Compound & Case & Method & Remark & Vertical level for charge +1 → 0 above the VBM of orthorhombic Hf₀.₅Zr₀.₅O₂ [eV] & E_relax after vertical transition (+1 → 0) [eV] & ΔQ (+1/0) [amu^½ Å] \\
\hline
interstitial O near the orthorhombic Hf₀.₅Zr₀.₅O₂(100)/amorphous SiO₂ interface & 0.1 Å into the orthorhombic Hf0.5Zr0.5O2 from interface 1, bonded to 2 Hf + 1 Zr at charge +1, bonded to 1 Hf + 1 Si + 1 Zr at charge -2 & DFT-HSE06 & one site in one model; the defect moves or rebonds away from this site; this method missed its lab check; includes rebonding & 3.74 & 1.97 & 13.3 \\